Calculated properties

[PBE+D3(BJ)] ordered Mg0.75Zn0.25SiN2 (P1) (remark: doubtful: it includes the strain energy of another functional's geometry): excess enthalpy over a mechanical mixture of Pna21 MgSiN2 and Pna21 ZnSiN2 = -1.548 meV per atom